PBEsol on HSE06 geometries run on sinoite (disilicon dinitride oxide), N-on-O antisite defect (NO), charge 0, spin 1/2, about Cs symmetry, nucleus: N with 3 Si at 1.72 to 1.73 Å, 2.76 Å from the atom with the most spin, mean of 2 alike finished: isotropic hyperfine parameter A_iso of ¹⁴N = 0.97 MHz, dipolar hyperfine coupling T of ¹⁴N (A∥ = A_iso + 2T) = 2.71 MHz, ¹⁴N NQCC = -1.74 MHz, Voronoi spin population of the atom = 0.049 electrons
r²SCAN on HSE06 geometries run on AlN (aluminium nitride), nitrogen–aluminum divacancy (VN–VAl), charge +1, spin 1/2, about C1 symmetry, nucleus: N with 4 Al at 1.88 to 1.90 Å, 2.91 Å from the atom with the most spin, the higher in isotropic coupling's size of 2 such (remark: in a test radical the isotropic part was over 25% off the all-electron value) finished: isotropic hyperfine parameter A_iso of ¹⁴N = 4.25 MHz, dipolar hyperfine coupling T of ¹⁴N (A∥ = A_iso + 2T) = 2.00 MHz
r²SCAN on HSE06 geometries run on GaN (gallium mononitride), Li-for-Ga substitution (LiGa), charge 0, spin 1, about Cs symmetry, nucleus: N with 3 Ga at 1.89 to 1.91 Å and 1 Li at 1.91 Å, 3.4 Å from the atom with the most spin, mean of 2 alike (remark: in a test radical the isotropic part was over 25% off the all-electron value) finished: isotropic hyperfine parameter A_iso of ¹⁴N = 3.69 MHz, dipolar hyperfine coupling T of ¹⁴N (A∥ = A_iso + 2T) = 1.94 MHz
HSE run on beta-trisilicon tetranitride, complex of a C-for-N substitution and a C-for-N substitution (CN–CN), charge -1, spin 1/2, on the N site with 3 Si at a mean 1.73 Å and the N site with 3 Si at a mean 1.73 Å, about C3h symmetry, nucleus: N with 3 Si at 1.70 to 1.74 Å, 2.89 Å from the atom with the most spin, mean of 3 alike (remark: this charge is never the stable one) finished: isotropic hyperfine parameter A_iso of ¹⁴N = -2.41 MHz, dipolar hyperfine coupling T of ¹⁴N (A∥ = A_iso + 2T) = 0.35 MHz, ¹⁴N NQCC = -2.19 MHz, electric field gradient asymmetry parameter = 0.14, Voronoi spin population of the atom = 0.002 electrons, local s-channel spin population (PAW-sphere projection) = -0.001 electrons
DD-PBE0 on HSE06 geometries run on BN (F-43m), vacancy of B next to a vacancy of N, charge +1, spin 1/2, about Cs symmetry, nucleus: N with 3 B at 1.47 to 1.50 Å, 2.74 Å from the atom with the most spin, mean of 2 alike finished: isotropic hyperfine parameter A_iso of ¹⁴N = 12.7 MHz, dipolar hyperfine coupling T of ¹⁴N (A∥ = A_iso + 2T) = 5.37 MHz, ¹⁴N NQCC = -2.19 MHz, Voronoi spin population of the atom = 0.096 electrons
HSE run on HfSiO4 (hafnium(IV) silicate) (I4_1/amd, tetragonal), complex of an O vacancy and a N-for-O substitution (VO–NO), charge +2, spin 1/2, about Cs symmetry, nucleus: N with 1 Si at 1.77 Å and 2 Hf at 2.20 to 2.26 Å, part of the defect and with the most spin finished: isotropic hyperfine parameter A_iso of ¹⁴N = 26.0 MHz, dipolar hyperfine coupling T of ¹⁴N (A∥ = A_iso + 2T) = 39.4 MHz, ¹⁴N NQCC = 5.29 MHz, electric field gradient asymmetry parameter = 0.42, Voronoi spin population of the atom = 0.870 electrons, local s-channel spin population (PAW-sphere projection) = 0.020 electrons
HSE run on ZrSiO4 (zirconium(IV) silicate) (I4_1/amd, tetragonal), N-for-O substitution (NO), charge 0, spin 1/2, about Cs symmetry, nucleus: N with 1 Si at 1.71 Å and 2 Zr at 2.19 to 2.28 Å, part of the defect and with the most spin finished: isotropic hyperfine parameter A_iso of ¹⁴N = 21.6 MHz, dipolar hyperfine coupling T of ¹⁴N (A∥ = A_iso + 2T) = 38.4 MHz, ¹⁴N NQCC = 6.01 MHz, electric field gradient asymmetry parameter = 0.23, Voronoi spin population of the atom = 0.869 electrons, local s-channel spin population (PAW-sphere projection) = 0.018 electrons
DD-PBE0 on HSE06 geometries run on cubic yttrium(III) oxide, N-for-O substitution (NO), charge 0, spin 1/2, about C1 symmetry, nucleus: N with 4 Y at 2.29 to 2.42 Å, part of the defect and with the most spin finished: isotropic hyperfine parameter A_iso of ¹⁴N = 12.3 MHz, dipolar hyperfine coupling T of ¹⁴N (A∥ = A_iso + 2T) = 36.0 MHz, ¹⁴N NQCC = 6.57 MHz, Voronoi spin population of the atom = 0.866 electrons
PBEsol on HSE06 geometries run on α-quartz germanium oxide (P3_121, trigonal), N-for-O substitution (NO), charge +1, spin 1, about C1 symmetry, nucleus: N with 2 Ge at 1.93 to 1.95 Å, part of the defect and with the most spin (remark: a lower, rearranged state exists) finished: isotropic hyperfine parameter A_iso of ¹⁴N = 23.5 MHz, dipolar hyperfine coupling T of ¹⁴N (A∥ = A_iso + 2T) = -20.0 MHz, ¹⁴N NQCC = -2.73 MHz, Voronoi spin population of the atom = 1.685 electrons